Computed values

As4 Ba1 Mg2 Sr2 (No. 12) / r2SCAN / average distance d$_{avg}$ from Ba to the 6 nearest atoms 3.283 Å / average distance d$_{avg}$ from Sr to the 6 nearest atoms 3.305 Å
Ba3 O14 Sb4 Sr1 (No. 38) / r2SCAN / average distance d$_{avg}$ from Ba to the 6 nearest atoms 2.713 Å
Ba1 Pb2 Sr7 Te10 (No. 38) / HSE06 / average distance d$_{avg}$ from Ba to the 6 nearest atoms 3.389 Å
Ba5 S6 Sn1 (No. 12) / HSE06 / average distance d$_{avg}$ from Ba to the 6 nearest atoms 3.178 Å
Ba1 Bi4 S12 Sr1 (No. 12) / HSE06 / average distance d$_{avg}$ from Ba to the 6 nearest atoms 3.159 Å / average distance d$_{avg}$ from Sr to the 6 nearest atoms 3.091 Å
Ba3 Br5 P1 Sr1 (No. 44) / HSE06 / average distance d$_{avg}$ from Ba to the 6 nearest atoms 3.286 Å